DFT results

Q: What does r2SCAN give for the (001) surface of TaNi2Al5 (I4/mmm) (spin polarisation off)?
A: The γ_surf is 2.1 J m-2.

Task: estimate the r2SCAN result for the (001) surface of Gd2Zn (I4/mmm).
Answer: γ_surf 0.9 J m-2

Q: What does r2SCAN give for the (10-12) surface of GdPt2Sn (P63/mmc)?
A: The γ_surf is 1.2 J m-2.

Task: estimate the r2SCAN result for the (112) surface of Cu2Au5In (I4/mmm).
Answer: γ_surf 0.9 J m-2

Task: estimate the r2SCAN result for the (110) surface of Ba2FeNbO6 (Fm-3m).
Answer: γ_surf 1.1 J m-2

Q: What does r2SCAN give for the (104) surface of tetragonal Cu2S?
A: The γ_surf is 0.5 J m-2.

Task: estimate the r2SCAN result for the (001) surface of FePtSb4 (P2/m).
Answer: γ_surf 1.0 J m-2

Q: What does r2SCAN give for the (111) surface of BaS3 (P-421m)?
A: The γ_surf is 0.4 J m-2.

Q: What does r2SCAN+rVV10 give for the (110) surface of La4N3F (Cmmm)?
A: The γ_surf is 1.3 J m-2.

Task: estimate the r2SCAN+rVV10 result for the (221) surface of ScNbRu2 (Fm-3m).
Answer: γ_surf 3.0 J m-2

Task: estimate the r2SCAN result for the (111) surface of D03 Ta3W.
Answer: γ_surf 3.2 J m-2

Task: estimate the r2SCAN result for the (001) surface of KCu2S3 (P21/c).
Answer: γ_surf 0.4 J m-2

Task: estimate the r2SCAN+U result for the (211) surface of Cr2TeO6 (P42/mnm).
Answer: γ_surf 1.5 J m-2

Q: What does r2SCAN+rVV10 give for the (001) surface of AgIn4GaSe8 (P-42m) (remark: may be polar)?
A: The γ_surf is 0.4 J m-2.

Q: What does r2SCAN give for the (110) surface of Ta5As4 (I4/m)?
A: The γ_surf is 1.0 J m-2.

Q: What does r2SCAN give for the (201) surface of YPd2Si (Pnma)?
A: The γ_surf is 1.4 J m-2.

Task: estimate the r2SCAN result for the (010) surface of B2O3-II.
Answer: γ_surf 0.6 J m-2
When B2O3 (phase not stated) is measured, the mean surface energy is 0.096 J/m² (solid).

Q: What does r2SCAN give for the (010) surface of PtGeS (Pca21)?
A: The γ_surf is 0.8 J m-2.

Q: What does r2SCAN give for the (100) surface of NaLi2In6 (Immm)?
A: The γ_surf is 0.4 J m-2.

Q: What does r2SCAN+rVV10 give for the (31-1) surface of Na2SnSe3 (Cc)?
A: The γ_surf is 0.4 J m-2.

Q: What does r2SCAN give for the (10-11) surface of K4Zr5O12 (P-3m1)?
A: The γ_surf is 1.0 J m-2.

Task: estimate the r2SCAN result for the (331) surface of Co2RuSn (Fm-3m).
Answer: γ_surf 1.6 J m-2

Task: estimate the r2SCAN+rVV10 result for the (100) surface of CaNd2Te4 (I-42d).
Answer: γ_surf 0.7 J m-2

Task: estimate the r2SCAN+rVV10 result for the (001) surface of Ba3InAs3 (Pnma).
Answer: γ_surf 0.5 J m-2

Task: estimate the r2SCAN result for the (100) surface of Ho2WO6 (P2/c).
Answer: γ_surf 1.3 J m-2

Task: estimate the r2SCAN result for the (221) surface of L12 TiAl3 (Pm-3m).
Answer: γ_surf 1.4 J m-2

Task: estimate the r2SCAN result for the (111) surface of Ti2Rh6B (Fm-3m).
Answer: γ_surf 2.5 J m-2

Task: estimate the r2SCAN result for the (103) surface of Bi12In3TiO28 (P1).
Answer: γ_surf 0.6 J m-2

Task: estimate the r2SCAN result for the (321) surface of BaHg (Pm-3m).
Answer: γ_surf 0.5 J m-2

Task: estimate the r2SCAN+D4 result for the (100) surface of ordered Ta0.5Nb0.5S2 (Pmmn).
Answer: γ_surf 0.1 J m-2

Task: estimate the r2SCAN result for the (12-32) surface of Fe7PdSe16 (R-3).
Answer: γ_surf 0.6 J m-2

Task: estimate the r2SCAN result for the (301) surface of Bi12SiO20 (I23).
Answer: γ_surf 0.6 J m-2